First-principles data

1. a free-standing (111) film of 5 cation layers cut from monoclinic (P21/c) HfO2, with 4 × (O replaced by NH) on each face per 49 Å² cell: one-shot HSE06 on r2SCAN+rVV10 orbitals and geometries (remark: not checked against measurements; sensitive to the arrangement of H) change in ionization potential relative to the bare film (from the bulk VBM, averaged over both surfaces) -1.71 eV
2. a free-standing (101) film of 5 cation layers cut from tetragonal (P42/nmc) ZrO2, indexed on a 3.6 × 3.6 × 5.2 Å cell, with 1 HF taken up on each face per 45 Å² cell: one-shot HSE06 on r2SCAN+rVV10 orbitals and geometries (remark: not checked against measurements; sensitive to the arrangement of H) change in ionization potential relative to the bare film (from the bulk VBM, averaged over both surfaces) 0.24 eV
3. free-standing (010) slab of polar orthorhombic (Pca21) Hf₀.₅Zr₀.₅O₂ with 6 cation layers, Ps along c, interleaved Hf and Zr atomic layers, double-sided HF adsorption, 1 per side per 27 Å² cell: one-shot HSE06 on r2SCAN+rVV10 orbitals and geometries (remark: not checked against measurements; sensitive to the arrangement of H) change in ionization potential relative to the bare film (from the bulk VBM, averaged over both surfaces) 0.57 eV
4. freestanding anatase (I41/amd) TiO₂ (101) slab with 4 cation layers, (2×1) surface cell of 39 Å², 4 H₂O adsorbed per side: one-shot HSE06 on r2SCAN+rVV10 orbitals and geometries (remark: not checked against measurements; some molecules are loosely bound and turn easily; sensitive to the arrangement of H) change in ionization potential relative to the bare film (from the bulk VBM, averaged over both surfaces) -0.13 eV